Computed values

CdMnI4 (C2/m) by r²SCAN+U+rVV10 → calculated electronic band gap 2.4 eV
NaPF6 (R-3) by DD-r²SCANH → calculated electronic band gap 15.4 eV